First-principles data

When ScIn2AlO6 in R3 is calculated with PBEsol, the effective mass of electrons is 0.32 m_0.
When a sheet of CdCl2 in R-3m, rhombohedral (2L) is calculated with vdW-DF-cx, the effective mass of electrons is 0.42 m_0.